reaction Ru(Me-amd)* + H* → Ru* + HMe-amd* on Ru(0001), HMe-amd: N,N'-dimethylacetamidine, Me-amd: N,N'-dimethylacetamidinate / rev-vdW-DF2 (remark: this method missed its lab check; the saddle is only one stage's, and another may be higher; DFT didn't follow the whole path) / activation barrier from the separately adsorbed reactants 1.26 eV